Simulation summary

Formula  Space group  Theory  Remark  Electron effective mass [m_0]
InScTe3  No. 11  PBEsol  -  0.50
KCsS  No. 216  PBEsol  -  0.35
PdLaSb  No. 216  SCAN+rVV10  -  0.42
BiLuSr2O6  No. 225  LDA  -  0.29
VAlSr2O6  No. 225  N12  doubtful  1.28
SrBa3S4  R-3m  LDA  -  0.39
CdBe2Se3  No. 9  r²SCAN  -  0.22
Cs2LiIrBr6  P-3m1  TM  -  1.10
MgIn2GeN4  I-42m  PBEsol  -  0.11
ZnCsAs  No. 12  r²SCAN  doubtful  0.28
ordered Cs0.5K0.5Br  No. 166  r²SCAN+SOC  -  0.39
Ag3LiCs2F6  No. 5  PBEsol  -  0.50
AlScGa6O12  No. 148  r²SCAN+D3(BJ)-ATM  -  0.30
CsNaH2  R3m  r²SCAN  doubtful  0.43
InPS3  No. 36  rVV10  -  0.36
InAsO4  No. 20  r²SCAN+D3(BJ)-ATM  -  0.37
AuNaH2  No. 166  PBEsol+D3  -  0.20
HfCdMg5O8  No. 71  r²SCAN+D3(BJ)  -  0.35
Li3NaRb2Cs2S4  No. 42  MVS  doubtful  0.82
Sn2ZnHgP4  No. 82  HSE06  -  0.07
HfZn2O4  No. 12  SCAN+rVV10  -  0.35
LaGaSe2  Pmn21  r²SCAN  -  0.62
B2NP  No. 31  GFN1-xTB (tight binding)  doubtful  1.65
Zn2Pb2S3Se  No. 156  PBEsol  -  0.38
TaRbSe2  No. 187  SCAN  doubtful  0.58
TiIrBi  F-43m  PBEsol  -  0.20
Zn2Mg3SeTe4  No. 160  HSE06  -  0.19
RbK2H2F  I4/mmm  LAK  -  0.82
Ra2Rb2S2O  No. 8  r²SCAN+D4  -  0.43
BeK2Cs2As2  No. 166  LDA+SOC  -  0.26
Pb4CdSTe4  R-3m  MS-PBEl  -  0.18
Rb3CuI2  Immm  r²SCAN  doubtful  1.13